t-HfO₂ (001) slab in vacuum (P42/nmc, 3 cation layers), indices defined for lattice constants 3.6, 3.6, 5.2 Å, nothing adsorbed, not allowed to lower its symmetry | r2SCAN+rVV10 (remark: not checked against measurements; keeps its phase only while its symmetry is held) | spacing between cation layers 1 and 2 (counted from the surface, mean of both faces): 2.636 Å
a free-standing (110) film of 5 cation layers cut from polar orthorhombic (Pca21) ZrO2, polar axis c, bare | r2SCAN+rVV10 (remark: not checked against measurements) | spacing between cation layers 1 and 2 (counted from the face with the higher vacuum level): 1.860 Å | spacing between cation layers 2 and 3 (counted from the face with the higher vacuum level): 1.630 Å | spacing between cation layers 3 and 4 (counted from the face with the higher vacuum level): 2.160 Å | spacing between cation layers 4 and 5 (counted from the face with the higher vacuum level): 1.359 Å
polar o-phase (Pca21) Hf₀.₅Zr₀.₅O₂ (110) film with 8 layers of metal ions and vacuum on both sides, polarization along c, alternating Hf and Zr planes, 3 O replaced by NH per 37 Å² cell on each surface | r2SCAN+rVV10 (remark: not checked against measurements) | spacing between cation layers 1 and 2 (counted from the surface, mean of both faces): 1.484 Å | spacing between cation layers 2 and 3 (counted from the surface, mean of both faces): 2.042 Å | spacing between cation layers 3 and 4 (counted from the surface, mean of both faces): 1.613 Å | spacing between cation layers 4 and 5 (counted from the surface, mean of both faces): 2.041 Å